Formula  Space group  Theory  Elastic constant (C11) [GPa]  Elastic constant (C12) [GPa]  Elastic constant (C13) [GPa]  Elastic constant (C22) [GPa]  Elastic constant (C23) [GPa]  Elastic constant (C33) [GPa]
SnAl2GaSe6  C2/c  r2SCAN+rVV10  21.9  6.8  13.0  42.9  19.9  45.5